Calculations on a (0 1 0) slab of In2Al2AsSb3 (No. 1) (t_film = 4.4 Å) with HSE06 yield a calculated smallest direct gap of 2.038 eV.
Calculations on Pd5AuAs (No. 123) with r²SCAN yield a volume of 16.0 Å³/atom.
Calculations on a (0 1 0) slab of Cd4HgS5 (No. 44) (t_film = 10.3 Å) with HSE06 yield a mean distance to the nearest neighbour of 2.505 Å, a distance between the film's outermost nuclei of 8.596 Å and a shortest distance between two atoms of 2.462 Å.
With LDA, we obtain for a (0 0 1) slab of Mg5Pt6In (No. 71) (t_film = 12.5 Å) (remark: doubtful: it includes the strain energy of another functional's geometry) a surface energy of 1.91 J/m2.